Simulation summary

crystal  system  functional  remark  highest occupied level of the slab's upper half (relative to vacuum) [eV]  lowest unoccupied level of the slab's upper half (relative to vacuum) [eV]
rearranged form of α-cristobalite SiO2(101) with NH2, after replacing 0.6 NH2 per nm² by Cl  1.63 nm^2 surface supercell  r²SCAN+rVV10  the surface is metastable, as it has a lower form  -5.75  -0.58
rearranged bare (010) surface of β-Ga₂O₃ after chlorine replaces 2.9 oxygen atoms per square nanometer in a ratio of 2 Cl to one O  1.37 nm^2 surface supercell  r²SCAN+rVV10  a rebuilt layer, which a real surface needn't reach  -7.40  -4.12
a rearranged form of amorphous HfO2 with F, after adsorbing 6.7 HF per nm²  1.20 nm² cell  r²SCAN+rVV10  a rebuilt layer, which a real surface needn't reach; one patch of a glass that a learned potential made  -7.34  -2.66
rearranged form of bare β-Si3N4(0001)  1.50 nm^2 surface supercell  HSE06//r²SCAN+rVV10  -  -6.97  -2.82
initially bare MgO(100), after adsorbing 5.7 HBr per nm²  1.41 nm² cell  r²SCAN+rVV10  a rebuilt layer, which a real surface needn't reach  -7.52  -2.84
rearranged form of fluorinated rutile TiO2(110), with terminal F and bridging F, after replacing 5.2 O per nm² by 2 F each  1.15 nm^2 surface supercell  r²SCAN+rVV10  a rebuilt layer, which a real surface needn't reach; sensitive to the slab's thickness  -9.60  -6.26
initially clean InP(110) with 6.1 adsorbed HF molecules per nm²  1.47 nm^2 surface supercell  HSE06//r²SCAN+rVV10  r2SCAN+rVV10 missed its lab check on level shifts  -6.14  -4.25
AlN(10-10), with one NH2 on each top Al and one H on each top N, after adsorbing 2.2 HCl per nm²  0.93 nm² cell  HSE06//r²SCAN+rVV10  -  -7.14  -1.88
Si(100)-(2×1) with one OH and one H on each dimer, all OH on the same side of the dimer row, after replacing 3.4 OH per nm² by Cl  1.18 nm^2 surface supercell  HSE06//r²SCAN+rVV10  r2SCAN+rVV10 missed its lab check on level shifts  -6.18  -4.36